r2SCAN+rVV10 gives orthorhombic disodium dimolybdate [Cmce, No. 64] a magnetic moment of 0.00 μB/atom. GGA-PBEsol gives orthorhombic ScIrH$_3$ [Cmcm, No. 63] a magnetic moment of 0.00 μB/atom. r2SCAN+U gives triclinic NaLi$_2$CoF$_6$ [P1, No. 1] a magnetic moment of 0.00 μB/atom. r²SCAN gives hexagonal Cs$_2$TlIrBr$_6$ [P6$_3$mc, No. 186] a magnetic moment of 0.00 μB/atom. r2SCAN+rVV10 predicts that rhombohedral Sb$_2$TeI [R$\bar{3}$m, No. 166] has a magnetic moment of 0.00 μB/atom. r²SCAN predicts that Sr2SmTaO6 [P21/c] (remark: 4f moments left out) has a magnetic moment of 0.00 μB/atom. r2SCAN+rVV10 gives orthorhombic Ga(NH$_2$)F$_2$ [Amm2, No. 38] a magnetic moment of 0.00 μB/atom. r²SCAN predicts that tetragonal LaZnPO [P4/nmm, No. 129] has a magnetic moment of 0.00 μB/atom. r²SCAN predicts that trigonal HfNb$_3$GaC$_3$ [P3m1, No. 156] has a magnetic moment of 0.00 μB/atom. optB86b-vdW gives orthorhombic LiCaSb [Pnma, No. 62] a magnetic moment of 0.00 μB/atom. r²SCAN predicts that orthorhombic TiVSi$_4$ [F222, No. 22] has a magnetic moment of 0.00 μB/atom. r²SCAN gives YbAg2Si2 [I4/mmm] a magnetic moment of 0.00 μB/atom. r2SCAN+rVV10 predicts that triclinic Hg$_2$InSe$_3$I [P1, No. 1] has a magnetic moment of 0.00 μB/atom. r²SCAN gives 3C-carborundum [F$\bar{4}$3m, No. 216] a magnetic moment of 0.00 μB/atom. r2SCAN+rVV10 gives CaCuICl2 [P-3m1] a magnetic moment of 0.00 μB/atom. optB86b-vdW gives trigonal Ge$_2$Sb$_2$Se$_3$S$_2$ [P$\bar{3}$m1, No. 164] a magnetic moment of 0.00 μB/atom. r²SCAN predicts that tetragonal FeNiSi$_4$ [P4/mmm, No. 123] has a magnetic moment of 0.00 μB/atom. r²SCAN predicts that monoclinic RbAg$_3$Nb$_4$O$_{12}$ [Pm, No. 6] has a magnetic moment of 0.00 μB/atom. r²SCAN predicts that tetragonal CsTlI4 [I-4, No. 82] has a magnetic moment of 0.00 μB/atom. GGA-PBEsol gives hexagonal Li$_3$BaHg$_2$ [P6/mmm, No. 191] a magnetic moment of 0.00 μB/atom. r²SCAN predicts that LiAg2AlF6 [Fm-3m] has a magnetic moment of 0.00 μB/atom. GGA-PBE predicts that CaRhBeSi2 [P4/nmm] has a magnetic moment of 0.00 μB/atom. r²SCAN gives hexagonal CaBeSi [P6$_3$/mmc, No. 194] a magnetic moment of 0.00 μB/atom. GGA-PBEsol gives orthorhombic Mg$_3$Hg$_2$In [Pmma, No. 51] a magnetic moment of 0.00 μB/atom. r2SCAN+rVV10 gives anti-K2NiF4-type Sr$_4$P$_2$O a magnetic moment of 0.00 μB/atom. r2SCAN+rVV10 predicts that monoclinic CsGaH$_3$ [C2/m, No. 12] has a magnetic moment of 0.00 μB/atom. r²SCAN gives orthorhombic sodium phosphorodithioate [Pnma, No. 62] a magnetic moment of 0.00 μB/atom. r²SCAN predicts that hexagonal titanium(II) telluride [P6$_3$/mmc, No. 194] has a magnetic moment of 0.00 μB/atom. r2SCAN+rVV10 predicts that Tl4ZrS4 [P21/c] has a magnetic moment of 0.00 μB/atom. r²SCAN gives orthorhombic CuSiB$_6$ [Cmce, No. 64] a magnetic moment of 0.00 μB/atom. r2SCAN+rVV10 predicts that rhombohedral Li$_2$AgB$_2$ [R$\bar{3}$m, No. 166] has a magnetic moment of 0.00 μB/atom. r²SCAN predicts that cubic MgNi$_6$CdN$_2$ [Fm$\bar{3}$m, No. 225] has a magnetic moment of 0.00 μB/atom.